First-principles data

According to rev-vdW-DF2, the reaction Rh(hfac)(CO)2* → Rh(CO)2* + hfac* on Rh(111) precovered with 4.5 C2H5 per nm² (1.57 nm² cell, hfac: hexafluoroacetylacetonate) has a breaking Rh-O bond distance at the TS of 2.80 Å, an abs(ν_imag) at the TS, rigid slab of 54 cm^-1, a net Bader charge of the adsorbate at the transition state of -1.12 e and a zero-point energy correction to the forward activation energy of -0.07 eV.